DFT results

Formula  Symmetry  System  Theory  Remark  Result  measured
tetragonal HgZn3S4 (mercury zinc sulfide)  P-4m2  +2.4% (001) biaxial strain  Stillinger-Weber (force field)  -  volume 21.4 Å³/atom  -
monoclinic Ba2DyCoO5 (barium dysprosium cobalt oxide)  P21  -  PBE+U  -  volume 16.9 Å³/atom  -
cubic perovskite PbSnO3  Pm-3m  on the lattice of CaSnO3  GGA-PBE  without LO-TO splitting  highest zone-center phonon frequency 670 cm-1  -
orthorhombic NbVN2 (niobium vanadium nitride)  Pmm2  -1.5% axial strain along [100] at fixed cross-section  GGA-PBEsol  -  mean distance to the nearest neighbour 2.092 Å; shortest distance from Nb to its first shell of neighbours 2.132 Å; longest distance from Nb to its first shell of neighbours 2.236 Å  -
monoclinic CdZn3Te4 (cadmium zinc telluride)  Cm  -1.5% (001) biaxial strain  GGA-PBEsol  -  longest distance from Cd to its first shell of neighbours 2.779 Å; strain normal to the (001) plane 1.515 %  -
monoclinic GaAl3N4 (gallium aluminum nitride)  Cm  -  GGA-PBE  -  mean electron effective mass 0.28 m_e  -
CaSrHf2O6  P4/mmm  at 2.5 GPa  GGA-PBEsol  -  volume 13.4 Å³/atom  -
CaBi3  Pm-3m  -  GGA-PBE  doubtful  density of states within about 0.2 eV of the Fermi level 0.451 states/eV per atom; mean Fermi velocity 9.757 10⁵ m/s  -
monoclinic Al3GaN2P2  Pm  -  GW (G₀W₀@PBE)  -  calculated smallest direct gap 1.758 eV  -
rhombohedral Zn2SbBr  R3m  -  PBE+D3(BJ)  -  lowest optical phonon at the zone centre (negative if imaginary) 25.91 cm⁻¹  -
GaTe (gallium telluride)  -  sheet, ε_biax = +0.5% in plane  LDA  -  hole mass (harmonic mean over directions) 0.324 m_e  -
orthorhombic SnHfSi2O8  Immm  -  GGA-PBE  -  calculated band gap 2.60 eV  -
Pt2AgCu3  Pm  -  GGA-PBEsol  -  lattice constant a 4.667 Å; lattice constant b 2.704 Å; lattice constant c 6.481 Å; density 13.98 g/cm³; mean distance to the nearest neighbour 2.594 Å; β of the conventional cell 90.61 °  -
trigonal MoTaS2Te2  P3m1  +2.4% (0001) biaxial strain  PBE+D3(BJ)  -  strain normal to the (0001) plane -0.743 %  -
trigonal MoTiSe2Te2  P3m1  using the WMoSe2Te2 cell parameters  r2SCAN+D3(BJ)  -  mean distance to the nearest neighbour 2.590 Å; mean distance from the Ti site to its 6 nearest neighbours 2.631 Å  -
monoclinic PtTaAs2Br2  Pm  +0.5% [010] uniaxial strain  PBE+D3(BJ)  -  lattice constant a 5.901 Å; lattice constant b 3.277 Å; lattice constant c 7.463 Å; density 8.488 g/cm³; mean distance to the nearest neighbour 2.580 Å; shortest distance from Ta to its first shell of neighbours 2.612 Å  -
HfVS4  -  sheet, +1% biaxial strain in its plane  GGA-PBEsol  -  mean distance to the nearest neighbour 2.413 Å; height between the outermost atoms 2.938 Å; shortest distance from S to its first shell of neighbours 2.392 Å; longest distance from S to its first shell of neighbours 2.516 Å  -
tetragonal Pb3Zr2O7 (lead zirconium oxide)  I4/mmm  -  GGA-PBEsol  -  hole mass (harmonic mean over directions) 0.526 m_e  -
Li2CuTeS3I  Cm  +2% biaxial strain in the (010) plane  GGA-PBE  -  lattice constant a 8.961 Å; lattice constant b 7.553 Å; density 3.557 g/cm³; mean distance to the nearest neighbour 2.429 Å; shortest distance from Li to its first shell of neighbours 2.538 Å  -
rhombohedral KLiTa2O6 (potassium lithium tantalum oxide)  R3  -  GGA-PBEsol  -  volume 12.3 Å³/atom  -
tetragonal CsHg4As3 (cesium mercury arsenide)  P4/mmm  -  r²SCAN  -  lattice constant a 4.724 Å; density 8.449 g/cm³; mean distance to the nearest neighbour 2.910 Å  -
trigonal CdZnS2 (cadmium zinc sulfide)  P3m1  -  GGA-PBEsol  doubtful: the k-mesh, or the interpolation on it, may be too coarse  mean electronic relative permittivity 6.234  -
wurtzite AlSb  -  -  GGA-PBE  -  hole mass (harmonic mean over directions) 0.195 m_e  AlSb (zincblende, F-43m): hole mass = 0.4 m_e (300 K)
hexagonal Zn2Ga2O5 (zinc gallium oxide)  P63/mmc  -  SevenNet-l3i5 (machine-learned potential)  -  elastic constant C44 45.16 GPa  -
orthorhombic Ca2BiTaO6 (calcium bismuth tantalum oxide)  Pmm2  -  rev-vdW-DF2  -  volume 16.5 Å³/atom  -
orthorhombic Zn4S5F3  Imm2  -  GGA-PBE  -  formation energy -0.76 eV/atom  -
orthorhombic Sn2SSe  Amm2  -1% (001) biaxial strain  rev-vdW-DF2  -  longest distance from Sn to its first shell of neighbours 2.950 Å; strain normal to the (001) plane 0.323 %  -
tetragonal La2MnAlO6 (lanthanum manganese aluminum oxide)  P4/mmm  at 16 GPa  GGA-PBEsol  -  change in volume -7.544 %  -
corundum-type In2O3  R-3c  -1.5% uniaxial strain along [0001]  GGA-PBE  -  hole mass (harmonic mean over directions) 2.766 m_e  -
tetragonal FeCoB2 (iron cobalt boride)  I-4m2  (001) biaxial strain, ε_∥ = -2.25%, ε_⊥ = 0  GGA-PBE  -  net magnetic moment 0.39 μB/atom  -
rhombohedral Sn4S7Se  R3m  -  PW91  doubtful: it includes the strain energy of another functional's geometry  formation energy -0.37 eV/atom  -
trigonal GaAl5N6 (gallium aluminum nitride)  P3m1  -  LDA  doubtful: it includes the strain energy of another functional's geometry  formation energy -1.56 eV/atom  -